Relaxed structures from a DFT study of CH3CH(CH3)OH adsorbed on Rh(111) precovered with 1.9 acac per nm²

They can include metastable forms and reference structures, such as a clean host or a free molecule. Learned potentials proposed many of the starting structures, and made any amorphous part.

A slab (C18H29O7Rh100), relaxed in rev-vdW-DF2 with the first 50 atoms held:
154
Lattice="13.4753 0 0 -6.7377 11.67 0 0 0 25" pbc="T T F"
Rh 0 1.556 6
Rh 2.695 1.556 6
Rh 5.39 1.556 6
Rh 8.085 1.556 6
Rh 10.78 1.556 6
Rh -1.347 3.89 6
Rh 1.348 3.89 6
Rh 4.043 3.89 6
Rh 6.738 3.89 6
Rh 9.433 3.89 6
Rh -2.695 6.224 6
Rh 0 6.224 6
Rh 2.695 6.224 6
Rh 5.39 6.224 6
Rh 8.085 6.224 6
Rh -4.043 8.558 6
Rh -1.347 8.558 6
Rh 1.348 8.558 6
Rh 4.043 8.558 6
Rh 6.738 8.558 6
Rh -5.39 10.892 6
Rh -2.695 10.892 6
Rh 0 10.892 6
Rh 2.695 10.892 6
Rh 5.39 10.892 6
Rh 1.348 0.778 8.2
Rh 4.043 0.778 8.2
Rh 6.738 0.778 8.2
Rh 9.433 0.778 8.2
Rh 12.128 0.778 8.2
Rh 0 3.112 8.2
Rh 2.695 3.112 8.2
Rh 5.39 3.112 8.2
Rh 8.085 3.112 8.2
Rh 10.78 3.112 8.2
Rh -1.347 5.446 8.2
Rh 1.348 5.446 8.2
Rh 4.043 5.446 8.2
Rh 6.738 5.446 8.2
Rh 9.433 5.446 8.2
Rh -2.695 7.78 8.2
Rh 0 7.78 8.2
Rh 2.695 7.78 8.2
Rh 5.39 7.78 8.2
Rh 8.085 7.78 8.2
Rh -4.043 10.114 8.2
Rh -1.347 10.114 8.2
Rh 1.348 10.114 8.2
Rh 4.043 10.114 8.2
Rh 6.738 10.114 8.2
Rh 9.436 2.33 10.348
Rh 5.406 4.666 10.344
Rh -4.031 7.009 10.343
Rh 4.042 7.001 10.34
Rh 2.69 9.334 10.348
Rh 1.345 11.669 10.343
Rh 2.693 0.03 10.379
Rh 5.386 0.021 10.368
Rh 13.46 0.003 10.369
Rh -1.341 2.335 10.361
Rh 1.339 2.328 10.415
Rh 4.04 2.344 10.357
Rh 6.729 2.33 10.368
Rh 8.117 4.649 10.397
Rh -2.677 4.665 10.35
Rh 2.692 4.679 10.405
Rh -1.333 7.003 10.377
Rh 1.34 7.001 10.359
Rh 6.74 7.011 10.367
Rh -0.02 9.334 10.361
Rh 5.366 9.329 10.432
Rh 8.073 9.339 10.357
Rh -2.687 9.363 10.411
Rh 4.054 11.66 10.357
Rh 0.017 4.665 10.475
Rh 10.735 1.535 12.539
Rh 8.067 1.551 12.511
Rh 6.776 3.899 12.515
Rh 2.749 6.219 12.53
Rh 5.425 6.204 12.499
Rh 8.097 6.231 12.518
Rh -2.723 6.254 12.5
Rh -4.057 8.551 12.507
Rh 1.34 8.604 12.549
Rh -5.412 10.863 12.483
Rh 0.023 10.907 12.5
Rh 2.671 10.912 12.502
Rh 2.617 1.509 12.58
Rh -1.368 3.945 12.557
Rh 1.349 3.872 12.606
Rh 4.086 3.915 12.571
Rh 9.452 3.899 12.615
Rh 4.009 8.523 12.584
Rh 6.751 8.539 12.6
Rh -1.351 8.595 12.582
Rh -2.722 10.902 12.565
Rh 5.338 10.882 12.571
Rh -0.071 1.523 12.721
Rh 5.419 1.587 12.674
Rh 0.011 6.253 12.714
O 2.395 2.836 14.316
O 10.882 3.548 14.274
O 3.015 7.43 14.268
O 3.662 0.234 14.381
C 11.069 2.186 14.496
C 1.744 7.96 14.493
C 4.79 2.376 14.643
C 3.657 3.325 14.552
O -1.205 8.326 14.618
O 5.542 11.13 14.644
C 4.775 0.934 14.663
C -0.954 1.864 14.67
C 0.72 6.877 14.664
O 6.731 8.771 14.769
C 13.033 0.542 14.857
C -0.674 7.146 14.857
H 6.214 9.633 14.879
H 5.451 7.155 15.046
H -0.353 2.669 15.116
H 5.665 2.819 15.13
H 1.089 5.96 15.144
H 7.833 6.398 15.07
H -0.804 10.849 15.102
H 9.062 1.874 15.222
H -2.54 6.128 15.237
H 2.487 9.849 15.235
H 3.015 5.254 15.313
H -5.356 11.131 15.294
C 5.787 0.194 15.504
H 6.751 0.72 15.545
C 10.095 1.615 15.504
C 1.767 9.067 15.525
H 10.194 0.523 15.564
C 3.698 4.44 15.578
C 6.208 7.716 15.632
H 0.773 9.513 15.638
C 0.797 0.314 15.676
H 1.441 1.201 15.695
H 4.711 4.86 15.653
H -1.095 5.2 15.736
C -1.527 6.206 15.667
C 7.368 6.808 15.987
H 5.389 0.09 16.53
H 10.305 2.051 16.5
H 8.138 7.361 16.547
H 2.081 8.645 16.499
H 4.724 9.021 16.527
H 3.408 4.031 16.564
H 7.02 5.959 16.595
H 0.481 0.067 16.707
H -1.63 6.632 16.681
C 5.539 8.351 16.838
H 6.268 8.926 17.43
H 5.11 7.568 17.481

A slab (C18H29O7Rh100), relaxed in rev-vdW-DF2 with the first 50 atoms held:
154
Lattice="13.4753 0 0 -6.7377 11.67 0 0 0 25" pbc="T T F"
Rh 0 1.556 6
Rh 2.695 1.556 6
Rh 5.39 1.556 6
Rh 8.085 1.556 6
Rh 10.78 1.556 6
Rh -1.347 3.89 6
Rh 1.348 3.89 6
Rh 4.043 3.89 6
Rh 6.738 3.89 6
Rh 9.433 3.89 6
Rh -2.695 6.224 6
Rh 0 6.224 6
Rh 2.695 6.224 6
Rh 5.39 6.224 6
Rh 8.085 6.224 6
Rh -4.043 8.558 6
Rh -1.347 8.558 6
Rh 1.348 8.558 6
Rh 4.043 8.558 6
Rh 6.738 8.558 6
Rh -5.39 10.892 6
Rh -2.695 10.892 6
Rh 0 10.892 6
Rh 2.695 10.892 6
Rh 5.39 10.892 6
Rh 1.348 0.778 8.2
Rh 4.043 0.778 8.2
Rh 6.738 0.778 8.2
Rh 9.433 0.778 8.2
Rh 12.128 0.778 8.2
Rh 0 3.112 8.2
Rh 2.695 3.112 8.2
Rh 5.39 3.112 8.2
Rh 8.085 3.112 8.2
Rh 10.78 3.112 8.2
Rh -1.347 5.446 8.2
Rh 1.348 5.446 8.2
Rh 4.043 5.446 8.2
Rh 6.738 5.446 8.2
Rh 9.433 5.446 8.2
Rh -2.695 7.78 8.2
Rh 0 7.78 8.2
Rh 2.695 7.78 8.2
Rh 5.39 7.78 8.2
Rh 8.085 7.78 8.2
Rh -4.043 10.114 8.2
Rh -1.347 10.114 8.2
Rh 1.348 10.114 8.2
Rh 4.043 10.114 8.2
Rh 6.738 10.114 8.2
Rh -2.688 4.67 10.346
Rh -1.346 6.999 10.348
Rh 0 9.337 10.344
Rh 5.378 9.329 10.339
Rh 5.385 0 10.36
Rh 8.09 0.01 10.366
Rh 1.351 2.347 10.382
Rh 4.04 2.333 10.357
Rh 6.765 2.326 10.383
Rh 9.436 2.333 10.353
Rh 12.131 2.325 10.351
Rh -0.007 4.638 10.409
Rh 2.686 4.671 10.373
Rh 5.399 4.662 10.351
Rh 8.108 4.677 10.408
Rh -4.044 7.029 10.403
Rh 1.346 6.994 10.354
Rh 4.016 6.986 10.386
Rh 6.742 6.999 10.361
Rh -5.386 9.35 10.371
Rh -2.681 9.332 10.43
Rh 2.674 9.339 10.404
Rh -6.724 11.664 10.366
Rh -4.043 11.665 10.371
Rh 4.026 11.661 10.359
Rh 10.806 1.545 12.538
Rh 0 1.551 12.502
Rh 2.708 1.572 12.54
Rh 5.402 1.587 12.512
Rh 4.064 3.887 12.508
Rh 6.735 3.899 12.522
Rh 9.439 3.956 12.54
Rh -0.02 6.224 12.535
Rh 5.378 6.222 12.515
Rh -2.695 6.258 12.5
Rh 1.342 8.625 12.539
Rh 4.041 8.551 12.512
Rh 6.684 8.551 12.49
Rh -0.005 10.936 12.489
Rh 5.388 10.895 12.496
Rh -1.382 3.894 12.588
Rh 1.334 3.883 12.608
Rh 8.059 6.241 12.619
Rh -4.032 8.594 12.587
Rh -1.311 8.562 12.596
Rh -2.651 10.92 12.568
Rh 2.724 10.899 12.586
Rh 8.109 1.568 12.716
Rh 2.682 6.226 12.72
Rh -5.429 10.897 12.711
O 10.65 3.576 14.273
O 0.099 8.269 14.258
C 10.466 2.212 14.488
C 0.308 6.911 14.486
O 1.585 4.21 14.63
O -4.413 8.985 14.638
O 2.529 11.157 14.614
O -2.622 11.268 14.638
C 9.015 1.883 14.657
C 1.764 6.622 14.653
C -5.339 9.948 14.72
C 8.523 0.548 14.844
C 2.309 5.305 14.816
O 8.027 6.594 14.784
C -5.012 11.369 14.771
H 8.501 7.488 14.863
H 6.419 8.618 14.949
C 3.062 0.215 15.008
H 8.423 2.676 15.128
H 2.339 7.448 15.095
H 0.932 0.329 15.184
H -1.004 1.921 15.23
H 4.186 4.302 15.178
H -1.7 6.548 15.184
H -0.04 11.124 15.236
H 6.872 4.317 15.264
H 6.081 10.333 15.335
H 9.285 5.047 15.383
C 6.839 9.54 15.392
C 11.439 1.65 15.504
H -0.543 5.228 15.544
C -0.664 6.317 15.482
C 7.268 0.304 15.642
H 11.342 0.558 15.565
C 3.582 5.12 15.606
H 4.189 6.036 15.621
H 6.62 1.19 15.67
H 2.451 2.161 15.733
H 4.214 1.828 15.824
C 8.476 5.663 15.813
C 3.213 1.392 15.934
C 7.284 4.796 16.171
H 11.219 2.085 16.498
H -0.481 6.764 16.478
H 7.054 9.323 16.456
H 3.318 4.841 16.642
H 6.488 5.408 16.624
H 7.564 0.038 16.673
H -3.633 7.11 16.695
H 7.575 4.01 16.886
H 3.088 1.047 16.977
C 9.013 6.454 16.997
H 8.219 7.072 17.446
H 9.387 5.761 17.765
